DFT results

TaZr2Si2(100) slab in P4/mbm, 17.1 Å thick film | HSE06 hybrid DFT (remark: doubtful: it includes the strain energy of another functional's geometry) | surface energy σ: 2.83 J/m2
1T-titanium disulphide, iodine at the sulfur position (IS), substitution level 1/18 | r2SCAN+SOC (remark: doubtful: it includes the strain energy of another functional's geometry) | substitution energy: 0.44 eV
Ga3AlAs2Sb2 in Cm | r2SCAN meta-GGA | atomic volume: 26.0 A^3/atom
lithium niobite (LiNbO2) | HSEsol | calculated largest gap near E_F: 2.422 eV | calculated energy gap between occupied and unoccupied states: 2.422 eV
Ni3Sb in I4/mmm, neutral Sb vacancy, 32-atom cell | HSE06 hybrid DFT | DOS within ~0.4 eV of E_F: 0.637 states/eV per atom
VMo2 in I4/mmm, (001) surface, 4.6 Å film | DFT (PBEsol) | WF: 4.02 eV
Ga2PSb in P1, neutral H interstitial, 32-atom cell, from the pure elements | r2SCAN meta-GGA | formation energy: 1.76 eV
In6Rh4La(100) slab in I-42m, 10.3 Å thick film | r2SCAN meta-GGA | DOS within ~0.2 eV of E_F: 0.637 states/eV per atom
Be2AlGaSi2N6 in P1 | SCAN (remark: doubtful: it includes the strain energy of another functional's geometry) | excess enthalpy over a mechanical mixture of Cc BeAlSiN3 and Cc BeGaSiN3: 1.404 meV per atom
Zn2GeSiN4 in Pm, neutral zinc monovacancy (VZn) (4-fold site), relative to the pure elements, supercell of 32 atoms | PET-OMat-S (machine-learned potential) | formation energy: 3.99 eV
AlIr2TaSr(100) slab in I-4m2, 8.4 Å thick film | DFT (PBEsol) | calculated band gap: 0.00 eV
Ba2OsHO6 in Cm | r2SCAN meta-GGA (remark: not the ground state) | a-axis lattice constant: 8.006 angstrom | b-axis lattice constant: 9.055 angstrom | c: 5.479 angstrom
Pd4Fe2SeS3 in Cm | DFT (PBEsol) | atomic volume: 14.2 A^3/atom
RhV4(001) slab in C2/m, 7.9 Å thick film | r2SCAN meta-GGA | surface energy σ: 3.00 J/m2
PdRu3Zr2Si3 in Amm2, neutral ruthenium monovacancy (VRu) (site 2 of 2), calculated in a cell of 36 atoms | DFT-LDA | DOS within ~0.4 eV of E_F: 0.548 states/eV per atom
ZnVSrF6(11-20) slab in P312, 5.4 Å thick film | r2SCAN+rVV10 | E_vac − E_CBM: 2.54 eV